Simulation summary

DFT-PBEsol run on Cu₂LiF₅(001) surface in Cmcm, no. 63, 9.7-Å-thick slab finished: surface energy γ = 0.26 J m⁻²
DFT-PBE run on rock-salt HfC in Fm-3m, (001) surface, 16.3 Å film finished: surface energy γ = 1.72 J m⁻² [expt.: HfC (phase not stated): mean surface energy = 2.13 J/m² (1723 K, multiphase equilibrium)]